Simulation summary

At the DFT-PBEsol level, As$_\text{O}$ in rocksalt magnesium oxide (neutral, 1 unpaired electron) shows a d_As–Mg (6 nearest Mg) of 2.31 angstrom.